BaTi₂AlO₆ (barium titanium aluminum oxide) [Cm], -1% uniaxial strain along [001] by MACE-MPA-0 (machine-learned potential) => energy relative to the unstrained structure 0.960 meV/atom, uniaxial normal stress (compression negative) -2.716 GPa
Ni₂PtAl₃ intermetallic [P3m1], -1% biaxial strain in the (10-10) plane by EAM (force field) => energy relative to the unstrained structure 1.496 meV/atom, mean in-plane stress σ∥ (positive = tensile) -1.693 GPa
CuAl₈ intermetallic [I4/mmm], +2% biaxial strain in the (001) plane, other dimensions held by DFT-HSE06 (remark: doubtful) => energy relative to the unstrained structure 8.712 meV/atom
Co₇Pd intermetallic [P-6m2], +0.5% biaxial strain in the (10-10) plane by MACE-MPA-0 (machine-learned potential) => energy relative to the unstrained structure 0.622 meV/atom, mean in-plane stress σ∥ (positive = tensile) 1.714 GPa
BaSr2Ti3O9 [P4/mmm], +3% biaxial strain in the (100) plane, other dimensions held by MACE-MPA-0 (machine-learned potential) => energy relative to the unstrained structure 26.08 meV/atom, mean in-plane stress σ∥ (positive = tensile) 10.21 GPa
Pt₃Ni₄Ge₄ (platinum nickel germanide) [P3m1], +2.4% uniaxial strain along [0001], other dimensions held by MACE-MPA-0 (machine-learned potential) => energy relative to the unstrained structure 3.825 meV/atom, uniaxial normal stress (compression negative) 3.437 GPa
Ag₅Cu₃ intermetallic [Amm2], -0.8% uniaxial strain along [010] by DFT-PBEsol (remark: doubtful) => energy relative to the unstrained structure 0.364 meV/atom
Sr2CaBr6 [C2/m], +1.5% uniaxial strain along [001], other dimensions held by r2SCAN+D3(BJ) => energy relative to the unstrained structure 0.740 meV/atom, uniaxial normal stress (compression negative) 0.554 GPa